Calculated properties

compound & symmetry & system & method & result & observed \\
\hline
Au$_3$VSSe$_3$ & R3m & - & HSE & E$_{form}$ -0.3 eV per atom & - \\
alpha-MgCl$_2$ & R$\bar{3}$m & +3.6% shear strain between [1-100] and [11-20] & rVV10 & calculated direct band gap 5.134 eV & unstrained MgCl2 (R-3m): band gap = 9.2 eV \\
La$_3$CoAl$_3$Si$_2$ & P$\bar{6}$2m & - & DFT-LDA & electronic DOS in a window of about ±0.2 eV centered on the Fermi energy 0.456 states/eV per atom & - \\
Tl$_2$KGaF$_6$ & Fm$\bar{3}$m & - & HSE & calculated direct band gap 5.955 eV & - \\
Hf$_5$TiS$_6$ & P$\bar{6}$2m & - & DFT-LDA & volume per atom 16 Å^3/atom & - \\
anti-CdI2-type W$_2$C & - & - & LAK & electronic DOS in a window of about ±0.2 eV centered on the Fermi energy 0.447 states/eV per atom; Fermi velocity averaged over the Fermi surface 7.191 10⁵ m/s & - \\
LuOF & P2$_1$/c & - & r²SCAN & direction-averaged optical dielectric constant 3.141; orientationally averaged refractive index in the long-wavelength limit 1.772 & - \\
ordered LaLuP$_{0.5}$Sb$_{0.5}$Bi & P2/m & - & GGA-PBEsol & E$_{form}$ -1.0 eV per atom & - \\